With DFT-r2SCAN, we obtain for Y3ScIr8 [R3m] a 4d-projected electron count per Y site in the occupied bands of 2.1, a centroid of the occupied Y 4d PDOS (E<sub>F</sub> = 0) of -3.00 eV, a 3d-projected electron count per Sc site in the occupied bands of 1.7, a centroid of the occupied Sc 3d PDOS (E<sub>F</sub> = 0) of -2.50 eV, a 5d-projected electron count per Ir site in the occupied bands of 8.0 and a centroid of the occupied Ir 5d PDOS (E<sub>F</sub> = 0) of -3.11 eV. Calculations on CuIr<sub>3</sub>Ti<sub>4</sub> [No. 69] with DFT-r2SCAN (remark: metallic, and in good metals electrons carry most of the heat) yield a bulk/shear modulus ratio of 3.31, a P-wave velocity V<sub>P</sub> of 5.08 km s⁻¹, a S-wave velocity V<sub>S</sub> of 2.36 km s⁻¹, an average sound velocity of 2.66 km s⁻¹, a Debye temperature θ<sub>D</sub> of 323 K and a κ<sub>L</sub>,min of 0.91 W m⁻¹ K⁻¹. Calculations on LaCF [No. 12] with DFT-r2SCAN yield a plasma energy of 3.78 eV, a v<sub>F</sub>,rms of 5.96 ×10⁵ m/s, an interconnect figure of merit ρλ of 22.1 ×10⁻¹⁶ Ω m², a lowest Drude plasma frequency of 0.80 eV, an ω<sub>p</sub>,max of 5.58 eV and a resistivity scaling figure of merit ρλ for the best axis of 10.7 ×10⁻¹⁶ Ω m². Calculations on Tl3Y(BO3)2 [P-3m1] with r2SCAN shifted to the HSE06 gap yield a n<sub>∞</sub> of 2.17, an optical permittivity ε<sub>opt</sub> of 4.73, a refractive index at 589 nm of 2.29, a birefringence in the long-wavelength limit of 0.178, a 589 nm birefringence of 0.224 and an Abbe value of 13.